Calculated properties

Li2Sr6SbAsO12 (No. 148) (biaxial ε∥ = -1.6%, (11-20) plane) was studied in HSE06@PBE, where its calculated minimum vertical band gap equals 5.371 eV.
Within DFT-PBEsol, PtNiCu2 intermetallic (No. 160) is found to have a ΔEf of -0.01 eV per atom.
Within rev-vdW-DF2, WMoO6 (P21/m) is found to have a direction-averaged hole mass mh (harmonic mean) of 1.721 m_0.
Ge2N2O (No. 36) (+2.4% strain along [001], no Poisson relaxation) was studied in PBE+D3 (remark: doubtful), where its direction-averaged hole mass mh (harmonic mean) equals 1.491 m_0.
Within WC, zirconium arsenide (ZrAs) (No. 225) is found to have an average DOS within approximately ±0.2 eV of the Fermi level of 0.492 states/eV per atom, an average Fermi velocity of 7.430 10⁵ m/s, a G_Hill of 67.76 GPa, a Hill-averaged Young's modulus of 173.8 GPa, an energy relative to the P63/mmc phase of 60.30 meV atom⁻¹ and a νH of 0.282.
Within DFT-PBEsol, L10 PtNi (P4/mmm) is found to have a calculated Eg of 0.00 eV. As measured, Pt0.5Ni0.5 (alloy, disordered fcc, Fm-3m) has a band gap of 0 eV (a metal, no gap).
Within PET-OMat-S (machine-learned potential), tantalum tungsten molybdenum phosphide (TaWMo2P4) (No. 38) (biaxial ε∥ = +1%, (001) plane) is found to have a strain energy Es of 4.186 meV atom⁻¹ and an average in-plane normal stress (+ tensile, − compressive) of 4.355 GPa.
gallium aluminum phosphide (Ga2AlP3) (No. 44) was studied in GFN1-xTB (tight binding), where its relative energy vs. the Cm ordering with 39% heteroatomic pairs equals -9.315 meV atom⁻¹.
ordered Zr0.25Ti0.75O2 (No. 21) (applied [100]–[010] shear of +1.2%) was studied in DFT-r2SCAN (remark: doubtful: the cells may differ in a second way, such as a distortion that only some of them made, so their differences needn't come from the stated change), where its electron band mass equals 0.75 m_0.
ordered Sn0.5Si0.5C (No. 160) was studied in DFT-PBE, where its calculated minimum vertical band gap equals 2.113 eV.
Within PET-MAD-S 1.6 (machine-learned potential), InBAsSb (No. 160) (remark: doubtful: it relaxed to a cell whose proportions differ from the given one's by over 8%; without LO-TO splitting) is found to have a top zone-centre optical mode of 643 1/cm.
Within DFT-PBE, Al2O2Se (I4/mmm) is found to have a mean atomic volume of 12.6 Å3/atom.
Within PBE0@PBE, a sheet of Sn3BiSb5Te12 is found to have a calculated minimum vertical band gap of 1.574 eV.
zinc bismuth fluoride (ZnBiF6) (No. 148) (uniaxial strain ε = +1.2% along [0001]) was studied in PET-MAD-S 1.6 (machine-learned potential) (remark: doubtful: it relaxed to a cell whose proportions differ from the given one's by over 8%), where its strain energy Es equals 0.328 meV atom⁻¹ and its tension-positive uniaxial stress equals 0.578 GPa.
Within DFT-PBE, hafnium tin oxide (HfSnO4) (No. 88) is found to have a D_calc of 8.598 g/cc, an average nearest-neighbor distance of 2.028 Å, an a of 5.113 Å, a unit-cell edge length c of 10.67 Å and a shortest Sn–X distance (X any atom) of 2.008 Å.
An ultrathin sheet of titanium vanadium oxide (TiVO4) (uniaxial strain of +1.5% in the sheet plane, transverse to the shortest primitive vector) was studied in DFT-PBE, where its work function φ equals 6.29 eV.